Calculated properties

Formula & System & Functional & Remark & ¹⁷O NMR quadrupolar coupling parameter C_Q [MHz] \\
\hline
amorphous form of Ga$_2$O$_3$ & O atom (bonded to 3 Ga; 2.72 Å from the defect) at an O vacancy (charge +2; the missing O was bonded to 4 Ga; nearest metals Ga at 2.1 Å, Ga at 2.2 Å, Ga at 2.3 Å, Ga at 2.4 Å and Ga at 3.3 Å) & LAK on r²SCAN geometries & such values missed their lab check; a learned potential made the glass; the sign means little, as η is near 1 & -3.84 \\
amorphous In2O3 & O atom (bonded to 3 In at 2.08 to 2.14 Å), defect-free, quenched sample 2 & LAK on r²SCAN geometries & such values missed their lab check; a learned potential made the glass & 5.13 \\
a-InGaZnO (In:Ga:Zn = 1:3:6) & O atom (bonded to 1 In, 1 Ga and 1 Zn; 3.21 Å from the defect) at an O vacancy holding one H (charge +1; as H on metal; the missing O was bonded to 1 In, 2 Ga and 1 Zn; nearest metals Ga at 1.8 Å, Zn at 1.9 Å, In at 2.6 Å, Ga at 2.9 Å and Ga at 3.3 Å) & LAK on r²SCAN geometries & such values missed their lab check; a learned potential made the glass; includes a lasting rearrangement of the glass & 5.70 \\
amorphous In-Ga-Zn oxide (In:Ga:Zn = 5:1:6) & O atom (bonded to 2 In and 1 Zn; 3.83 Å from the defect) at interstitial H (charge +1; as a hydroxyl; nearest metals Zn at 2.3 Å, In at 2.4 Å, In at 2.5 Å, Zn at 2.6 Å and In at 3.0 Å) & LAK on r²SCAN geometries & such values missed their lab check; a learned potential made the glass & 4.78 \\